Crystal	Space group	Theory	Heat of formation [eV per atom]
Al4Ga3Sr2Zn	P-4m2	GGA-PBEsol	-0.35